{"formula": "Cs2MoF5", "sg": "P4/mmm, no. 123", "xc": "HSE", "remark": "not the ground state", "E_form [eV per atom]": -2.77}
{"formula": "Sn2AsTe", "sg": "R-3m, no. 166", "xc": "SevenNet-0 (machine-learned potential)", "VRH shear modulus G [GPa]": 22.94, "Young's modulus (Voigt–Reuss–Hill average) [GPa]": 57.42, "elastic modulus C11 [GPa]": 67.57, "elastic modulus C12 [GPa]": 15.00, "elastic modulus C13 [GPa]": 30.18, "elastic modulus C33 [GPa]": 62.26}